Within r2SCAN, Fe_In at the P core of the 30° Shockley partial dislocation in InP in F4̄3m, no. 216 (Burgers vector 1/6⟨112⟩, line along ⟨110⟩, glide plane (111), core structure: glide set, with its core atoms paired along the line, one defect per 16.7 Å of line) (remark: not checked against measurements) is found to have a transition level above the bulk valence band (0/-1, in the bulk) of 0.71 eV. Within HSE06 on r2SCAN geometries, Si-site Mg at the Si core of the 90° Lomer dislocation in CSi in F4̄3m, no. 216 (Burgers vector 1/2⟨110⟩, line along ⟨110⟩, glide plane (001), core structure: 5/7 ring, one defect per 12.3 Å of line) (remark: not checked against measurements; the crystal between the cell's cores is strongly sheared) is found to have a transition level above the bulk valence band (-1/-2, in the bulk) of 1.29 eV.